{"formula": "gallium nitride GaN", "case": "pair made of fluorine in an interstitial position and magnesium at the gallium position, charge 0, Cs symmetry, atom: the defect's Mg, with 1 F, 4 N and 2 Ga as neighbours", "xc": "r2SCAN", "on-site force constant (stiffest axis, with all other atoms held) [eV/Å²]": 17.8, "on-site force constant (middle axis, with all other atoms held) [eV/Å²]": 17.5, "on-site force constant (softest axis, with all other atoms held) [eV/Å²]": 12.7}
{"formula": "aluminum nitride AlN", "case": "pair made of oxygen at the nitrogen position and gallium at the aluminum position, charge -1, C1 but nearly Cs symmetry, atom: the defect's O, with 3 Al as neighbours", "xc": "r2SCAN", "on-site force constant (stiffest axis, with all other atoms held) [eV/Å²]": 26.1, "on-site force constant (middle axis, with all other atoms held) [eV/Å²]": 20.2, "on-site force constant (softest axis, with all other atoms held) [eV/Å²]": 8.30}